Calculated properties

According to detailed balance with unit sticking on optB88-vdW//rev-vdW-DF2, Al(N(CH3)2)3 adsorbed on Al/Cu-terminated η2-CuAl(001) (axes b < c < a) (remark: the same calculation in rev-vdW-DF2 missed its lab check on binding energies) has a log10 of the thermal desorption rate constant k_des in s⁻¹ at 200 °C of -13.8, a log10 of the thermal desorption rate constant k_des in s⁻¹ at 300 °C of -8.1 and a log10 of the thermal desorption rate constant k_des in s⁻¹ at 400 °C of -4.1. According to detailed balance with unit sticking on optB88-vdW//rev-vdW-DF2, Al(CH3)2Cp adsorbed on Al-terminated Ni2Al3(10-11) (remark: the same calculation in rev-vdW-DF2 missed its lab check on binding energies; an adsorbate's ring lies on the surface, and has nearly left its metal) has a log10 of the thermal desorption rate constant k_des in s⁻¹ at 200 °C of -0.6, a log10 of the thermal desorption rate constant k_des in s⁻¹ at 300 °C of 3.0 and a log10 of the thermal desorption rate constant k_des in s⁻¹ at 400 °C of 5.6.